With DFT-PBEsol, we obtain for a neutral Ba vacancy defect (v_Ba) in cubic perovskite barium manganese trioxide (40-atom simulation cell) a calculated widest gap near the Fermi level of 0.313 eV and a calculated gap between filled and empty levels of 0.000 eV.